First-principles data

amorphous InGaZnO4 of low density (4.75 g/cm³), Zn atom (bonded to 4 O; to 5 O without the defect; 2.53 Å from the defect) at interstitial H (charge -1; as a hydroxyl; nearest metals In at 2.5 Å, Zn at 2.5 Å, In at 2.8 Å, Ga at 2.9 Å and In at 3.0 Å) | LAK on r²SCAN geometries (remark: such values missed their lab check; a learned potential made the glass; metals trap two of the electrons, and in HSE06 such forms are almost never as stable as charge +1) | ⁶⁷Zn quadrupolar coupling constant C_Q: -21.3 MHz